crystal  symmetry  system  theory  ΔE vs. the undeformed cell [meV per atom]  average of the two in-plane principal stresses (tension taken as positive) [GPa]
molybdenum tin selenide Mo15Sn2Se19  No. 167  biaxial ε_∥ = -3%, (0001) plane  r2SCAN  8.003  -1.970
V-Cu-Ni compound V4CuNi3  No. 42  biaxial ε_∥ = -0.75%, (001) plane  PET-OMAD-S (machine-learned potential)  1.566  -2.149